DFT results

| formula | space group | case | method | result |
|---|---|---|---|---|
| Sn2SSe | Pmn21, no. 31 | under biaxial strain of +2% in the (010) plane | rev-vdW-DF2 | energy relative to the unstrained cell 4.573 meV/atom; mean in-plane stress, positive in tension 1.449 GPa |
| Mg2PtPd | Fm-3m, no. 225 | uniaxial [111] strain of -0.5% | EAM (force field) | energy relative to the unstrained cell 0.290 meV/atom; uniaxial stress, positive in tension -1.081 GPa |
| RuFe3Si4 | R3 | +1% biaxial strain in the (0001) plane | DFT-PBE | energy relative to the unstrained cell 3.006 meV/atom; mean in-plane stress, positive in tension 4.208 GPa |
| wurtzite MgTe | P63mc | -1.5% biaxial strain in the (0001) plane | MACE-MPA-0+D3(BJ) (machine-learned potential) | energy relative to the unstrained cell 3.479 meV/atom; mean in-plane stress, positive in tension -1.154 GPa |
| MnIn2O4 | Fd-3m | -1.5% biaxial strain in the (001) plane | PET-OMat-S (machine-learned potential) | energy relative to the unstrained cell 2.783 meV/atom; mean in-plane stress, positive in tension -2.263 GPa |
| Ti2CN | R-3m, no. 166 | shear strain of +4.5% between the [0001] and [11-20] directions | GFN1-xTB (tight binding) | energy relative to the unstrained cell 7.013 meV/atom; shear stress 5.224 GPa |
| rhombohedral WS2 | - | uniaxial [11-20] strain of +1.6% | PBE+D3(BJ) | energy relative to the unstrained cell 3.071 meV/atom; uniaxial stress, positive in tension 3.578 GPa |
| CoNiSi4 | R-3m, no. 166 | under biaxial strain of +3% in the (0001) plane | GFN1-xTB (tight binding) | energy relative to the unstrained cell 15.54 meV/atom; mean in-plane stress, positive in tension 5.558 GPa |
| Re3B | Cmcm | -0.8% uniaxial strain along [100] | PET-OMat-S (machine-learned potential) | energy relative to the unstrained cell 0.846 meV/atom; uniaxial stress, positive in tension -2.719 GPa |
| PdAu7 | Cmmm, no. 65 | uniaxial strain ∥ [100]: -3%, transverse dimensions constant | PET-OMAD-S (machine-learned potential) | energy relative to the unstrained cell 10.97 meV/atom; uniaxial stress, positive in tension -7.564 GPa |
| InGa3Al2P6 | Cm, no. 8 | under biaxial strain of +1.6% in the (100) plane | PET-OMAD-S (machine-learned potential) | energy relative to the unstrained cell 5.606 meV/atom; mean in-plane stress, positive in tension 2.566 GPa |
| LiMg2 | P-3m1 | +0.75% uniaxial strain along [11-20] | PET-OMat-S (machine-learned potential) | energy relative to the unstrained cell 0.139 meV/atom; uniaxial stress, positive in tension 0.230 GPa |